Compound  Space group  System  Theory  Remark  Result
4H-silicon carbide  -  pair made of O on the C site and O on the C site, 4H polytype, charge 0, C1 symmetry, local vibrational mode: the 2nd highest of 2, in a phonon gap  DFT-r2SCAN  its lab check passed, but had no case like this  ¹⁶O → ¹⁸O isotope shift of the harmonic frequency (both defect O atoms substituted) -11.2 cm⁻¹
wurtzite gallium nitride  -  Li on the Ga site, charge 0, Cs but nearly C3v symmetry, local vibrational mode: the 4th highest of 5, in a phonon gap  DFT-r2SCAN  its lab check passed, but had no case like this  harmonic isotope shift for ⁷Li → ⁶Li substitution at the defect Li site 10.1 cm⁻¹
diamond cubic Si  Fd-3m  N on Si's site next to Sn on Si's site, charge -1, Cs but nearly C3v symmetry, local vibrational mode: the 2nd highest of 2  DFT-r2SCAN  -  harmonic wavenumber shift Δν for ¹⁵N-for-¹⁴N substitution at the defect's nitrogen atom -16.9 cm⁻¹; Δω_harm (²⁸Si→³⁰Si, one Si at 1.84 Å from defect N) -2.7 cm⁻¹
monoclinic HfO2  P21/c  interstitial H next to interstitial O, charge -1, C1 symmetry, local vibrational mode: the 3rd highest of 3, a bend or wag of H across its bond to O  DFT-r2SCAN  may lie within the host's longitudinal optical band  harmonic ¹⁶O → ¹⁸O isotope shift for the defect O atom -4.9 cm⁻¹
α-quartz silica  -  pair made of C on the Si site and a K interstitial, charge +1, C1 symmetry, local vibrational mode: the highest of 4  DFT-r2SCAN  its lab check passed, but had no case like this; may depend on the cell's size and k-points; may lie within the host's longitudinal optical band  harmonic isotope shift ν(¹³C) − ν(¹²C) for substitution of the defect C atom -13.8 cm⁻¹